According to r²SCAN-D4/SMD//B3LYP-D4, the Hf-N bond-breaking reaction in wet etching of an oxidized hafnium nitride surface (modeled as the cluster Hf(OH)3-NHHf(OH)3) by aqueous HF2⁻ (3 extra explicit H2O, [etchant] = 1 M, incoming ligand coordinates to the metal first) (remark: this method missed its lab check; includes the metal's uptake of water; the metal may hold too few waters; forms with a further bridge, which can be much lower, were left out) has a relative free energy ΔG of IM1 at 25 °C (bond still intact, new ligand other than water at the metal centre, separated reactants taken as zero) of -197.2 kJ mol⁻¹, a Gibbs energy of the Hf–F bond-forming transition state (TS2) at 25 °C measured from the reactants at infinite separation of -171.2 kJ mol⁻¹, a ΔG(separated reactants → Int2) at 25 °C, with the bond still intact and a new ligand other than water on the metal of -236.6 kJ mol⁻¹ and a relative Gibbs energy of the post-reaction complex (25 °C, separated reactants as zero) of -295.0 kJ mol⁻¹.
According to ωB97M-V/C-PCM//B3LYP-D4, aqueous-phase scission of the indium–arsenic bond in InCl2(H2O)-AsH2 (a molecular model for InAs) by H3PO4 (3 extra explicit H2O, [etchant] = 1 M, incoming ligand coordinates to the metal first) (remark: this method missed its lab check; includes the metal's uptake of water; the metal may hold too few waters) has a relative free energy ΔG of IM1 at 25 °C (bond still intact, new ligand other than water at the metal centre, separated reactants taken as zero) of -13.6 kJ mol⁻¹ and a Gibbs energy ΔG at 25 °C of transition state 2 (2 hydrogen transfers) referenced to infinitely separated reactants of 51.6 kJ mol⁻¹.
At the PBE0-D3(BJ)/SMD//B3LYP-D4 level, the cleavage of the Ge–O bond by H3PO4 in water for the Ge(OH)2F-OSiH3 cluster model of oxidized SiGe (3 additional explicit H₂O, etchant at 1 mol L⁻¹, associative reaction path) (remark: this method missed its lab check) shows a Gibbs energy change from the separated reactants to the first intermediate (adduct) at 25 °C of -11.7 kJ mol⁻¹.
At the ωB97M-V/SMD//B3LYP-D4 level, aqueous Ge-O scission with the HF/H3O⁺ pair as the etchant (Ge(OH)-OGeOH cluster for GeO) (3 extra explicit H2O, [preassociated etchant] = 1 M, associative mechanism) (remark: this method missed its lab check) shows a Gibbs energy change from the separated reactants to the first intermediate (adduct) at 25 °C of -25.8 kJ mol⁻¹, a Gibbs energy of the second transition state relative to the separated reactants (Ge-F forms, Ge-O breaks and H transfer, 25 °C) of -3.8 kJ/mol, a second-intermediate free energy referenced to the free reactants (adduct, 25 °C) of -35.2 kJ mol⁻¹, a Gibbs energy ΔG at 25 °C of the third intermediate (an adduct) referenced to infinitely separated reactants of -51.7 kJ mol⁻¹, a Gibbs energy of the fourth transition state relative to the separated reactants (Ge-O forms and Ge-O breaks, 25 °C) of -33.3 kJ/mol and a relative Gibbs energy of the post-reaction complex (25 °C, separated reactants as zero) of -47.1 kJ mol⁻¹.